First-principles data

Mn₂CoSn (space group Imm2, orthorhombic)
functional: r2SCAN meta-GGA
main component Vzz of the EFG tensor at Co: -2.79 ×10²¹ V/m²
EFG asymmetry parameter η at the Co site: 0.78
magnitude of the Co quadrupole coupling constant: 28.3 MHz
frequency of the uppermost Co NQR line: 5.67 MHz
main component Vzz of the EFG tensor at Sn: -4.49 ×10²¹ V/m²
EFG asymmetry parameter η at the Sn site: 0.30

C19H13ClN2 (space group P-1)
functional: r²SCAN+rVV10
main component Vzz of the EFG tensor at Cl: 34.5 ×10²¹ V/m²
EFG asymmetry parameter η at the Cl site: 0.10
magnitude of the Cl quadrupole coupling constant: 68.1 MHz
frequency of the uppermost Cl NQR line: 34.1 MHz

CuPd₂Te₆ (space group P-31m, trigonal)
functional: r²SCAN+rVV10
main component Vzz of the EFG tensor at Cu: 0.47 ×10²¹ V/m²
EFG asymmetry parameter η at the Cu site: 0.00
magnitude of the Cu quadrupole coupling constant: 2.50 MHz
frequency of the uppermost Cu NQR line: 1.25 MHz
main component Vzz of the EFG tensor at Pd: 1.58 ×10²¹ V/m²
EFG asymmetry parameter η at the Pd site: 0.00

Sc₄MoRu₅ (space group P4/mmm, tetragonal)
functional: r2SCAN meta-GGA
main component Vzz of the EFG tensor at Mo: 0.00 ×10²¹ V/m²

Cs3KAg2H6 (space group P-3m1)
functional: r²SCAN+rVV10
main component Vzz of the EFG tensor at K: 0.47 ×10²¹ V/m²
EFG asymmetry parameter η at the K site: 0.00
magnitude of the K quadrupole coupling constant: 0.691 MHz
frequency of the uppermost K NQR line: 0.345 MHz
main component Vzz of the EFG tensor at Ag: 36.2 ×10²¹ V/m²
EFG asymmetry parameter η at the Ag site: 0.00

Zr6ZnIn (space group Pm-3)
functional: r2SCAN meta-GGA
main component Vzz of the EFG tensor at Zr: 11.0 ×10²¹ V/m²
EFG asymmetry parameter η at the Zr site: 0.04
magnitude of the Zr quadrupole coupling constant: 46.8 MHz
frequency of the uppermost Zr NQR line: 14.0 MHz
main component Vzz of the EFG tensor at Zn: 0.00 ×10²¹ V/m²
main component Vzz of the EFG tensor at In: 0.00 ×10²¹ V/m²

KTlPuBr₆ (space group P-31c, trigonal)
functional: r²SCAN+U
main component Vzz of the EFG tensor at Br: 13.6 ×10²¹ V/m²
EFG asymmetry parameter η at the Br site: 0.40
magnitude of the Br quadrupole coupling constant: 101 MHz
frequency of the uppermost Br NQR line: 52.0 MHz

Rh2VTe6 (space group C2/m)
functional: r²SCAN+rVV10
main component Vzz of the EFG tensor at Rh: 1.74 ×10²¹ V/m²
EFG asymmetry parameter η at the Rh site: 0.52
main component Vzz of the EFG tensor at V: 3.32 ×10²¹ V/m²
EFG asymmetry parameter η at the V site: 0.98
magnitude of the V quadrupole coupling constant: 4.18 MHz
frequency of the uppermost V NQR line: 0.803 MHz

LiSc₃Ru₂ (space group P4/mmm, tetragonal)
functional: r2SCAN meta-GGA
main component Vzz of the EFG tensor at Li: -0.05 ×10²¹ V/m²
EFG asymmetry parameter η at the Li site: 0.00
magnitude of the Li quadrupole coupling constant: 0.046 MHz
frequency of the uppermost Li NQR line: 0.023 MHz
main component Vzz of the EFG tensor at Ru: 4.59 ×10²¹ V/m²
EFG asymmetry parameter η at the Ru site: 0.00

Rb₃GaCl₆ (space group Cmc2₁, orthorhombic)
functional: r²SCAN+rVV10
main component Vzz of the EFG tensor at Ga: 1.63 ×10²¹ V/m²
EFG asymmetry parameter η at the Ga site: 0.94
magnitude of the Ga quadrupole coupling constant: 6.75 MHz
frequency of the uppermost Ga NQR line: 3.84 MHz

RbTlMoBr₆ (space group P-31c, trigonal)
functional: r²SCAN+U+rVV10
main component Vzz of the EFG tensor at Mo: -0.111 ×10²¹ V/m²
EFG asymmetry parameter η at the Mo site: 0.00
magnitude of the Mo quadrupole coupling constant: 0.059 MHz
frequency of the uppermost Mo NQR line: 0.018 MHz
main component Vzz of the EFG tensor at Br: -22.5 ×10²¹ V/m²
EFG asymmetry parameter η at the Br site: 0.72

Ba₃Pt₂O₉ (space group R-3c, rhombohedral)
functional: r2SCAN meta-GGA
main component Vzz of the EFG tensor at Ba: 3.45 ×10²¹ V/m²
EFG asymmetry parameter η at the Ba site: 0.73
magnitude of the Ba quadrupole coupling constant: 19.7 MHz
frequency of the uppermost Ba NQR line: 10.7 MHz

C₆H₈Be₂F₆N₄ (space group C2/c, monoclinic)
functional: r²SCAN+rVV10
main component Vzz of the EFG tensor at Be: -0.27 ×10²¹ V/m²
EFG asymmetry parameter η at the Be site: 0.85
magnitude of the Be quadrupole coupling constant: 0.344 MHz
frequency of the uppermost Be NQR line: 0.192 MHz

Tl₂InAlF₆ (space group R-3, rhombohedral)
functional: r2SCAN meta-GGA
main component Vzz of the EFG tensor at Al: -0.114 ×10²¹ V/m²
EFG asymmetry parameter η at the Al site: 0.00
magnitude of the Al quadrupole coupling constant: 0.405 MHz
frequency of the uppermost Al NQR line: 0.121 MHz
main component Vzz of the EFG tensor at F: 5.82 ×10²¹ V/m²
EFG asymmetry parameter η at the F site: 0.10

BaMoO3 (space group P4/mmm)
functional: r²SCAN+U
main component Vzz of the EFG tensor at Ba: -3.45 ×10²¹ V/m²
EFG asymmetry parameter η at the Ba site: 0.00
magnitude of the Ba quadrupole coupling constant: 19.7 MHz
frequency of the uppermost Ba NQR line: 9.85 MHz
main component Vzz of the EFG tensor at Mo: 2.62 ×10²¹ V/m²
EFG asymmetry parameter η at the Mo site: 0.00

ScHfAg₂Sn₂ (space group P3m1, trigonal)
functional: r2SCAN meta-GGA
main component Vzz of the EFG tensor at Sc: -2.76 ×10²¹ V/m²
EFG asymmetry parameter η at the Sc site: 0.00
magnitude of the Sc quadrupole coupling constant: 14.7 MHz
frequency of the uppermost Sc NQR line: 3.15 MHz
main component Vzz of the EFG tensor at Hf: -15.4 ×10²¹ V/m²
EFG asymmetry parameter η at the Hf site: 0.00